Calculations on vacancy-mediated Fe diffusion in molybdenum (Mo) (Im-3m, cubic) (on the Mo sublattice, in a pair with one Mo vacancy) with RPBE on r2SCAN geometries (remark: not checked against measurements) yield a barrier to long-range 3D migration of 1.09 eV, a peak energy of the highest impurity–vacancy exchange step, measured from the most strongly bound impurity–vacancy pair of 0.73 eV and a solute–vacancy binding energy (positive = attractive) of 0.07 eV.
With RPBE on r2SCAN geometries, we obtain for Mo interstitial migration in tantalum(III) nitride (TaN) (P-6m2, hexagonal) (remark: not checked against measurements; a lower, disordered structure isn't counted; a lower path may be missing) an Em in the (001) plane of 2.26 eV and a transition-state solution energy of Mo, highest saddle, vs. elemental bulk Mo of 14.89 eV.
Calculations on In migration by the interstitial mechanism in α-Al2O3 (R-3c) (path: the lowest for long-range travel, charge +3) with HSE06 (remark: not checked against measurements) yield a migration barrier of 3.50 eV, an activation volume for migration (positive when the barrier increases with pressure) of 6.6 Å3, a ∂Em/∂ε_biax in the (001) plane, tensile strain positive of 247 meV/%, a minimum strain derivative of the migration barrier over orientations, uniaxial stress along [100] (tensile strain positive) of 59 meV/% and a maximum strain derivative of the migration barrier over orientations, uniaxial stress along [100] (tensile strain positive) of 118 meV/%.
Calculations on vacancy-mediated Hf diffusion in titanium disilicide (TiSi2) (Fddd, orthorhombic) (substitutional on the Ti site, paired with V_Ti, lattice parameters a < b < c) with optB86b-vdW on r2SCAN geometries (remark: not checked against measurements; an upper bound; activation energies built on it missed their lab check) yield a migration energy along [011] of 3.83 eV, an upper bound on the migration barrier for three-dimensional diffusion of 4.31 eV and a peak energy of the highest impurity–vacancy exchange step, measured from the most strongly bound impurity–vacancy pair of 3.72 eV.
With PBEsol, we obtain for Ag interstitial migration in zinc-blende Si0.5Ge0.5 (F-43m, cubic) (an ordered alloy, path: the lowest for long-range travel, charge +1) (remark: not checked against measurements) a migration barrier of 0.42 eV, an activation volume for migration (positive when the barrier increases with pressure) of 3.2 Å3, a ∂Em/∂ε_biax in the (001) plane, tensile strain positive of -20 meV/%, a minimum strain derivative of the migration barrier over orientations, uniaxial stress along [110] (tensile strain positive) of -25 meV/% and a maximum strain derivative of the migration barrier over orientations, uniaxial stress along [110] (tensile strain positive) of 5 meV/%.
Calculations on Cl interstitial migration in gallium monoarsenide (GaAs) (path: the lowest for long-range travel, charge +1) with r2SCAN yield a migration barrier of 1.17 eV.
With PBEsol on r2SCAN geometries, we obtain for Si migration by the interstitial mechanism in Nb (Im-3m) (remark: not checked against measurements; activation energies built on it missed their lab check) a barrier to long-range 3D migration of 0.27 eV.
Calculations on Ga interstitial migration in aluminium nitride (AlN) (path: the lowest for long-range travel within one plane, charge +3) with PBEsol (remark: not checked against measurements) yield a migration barrier of 1.40 eV.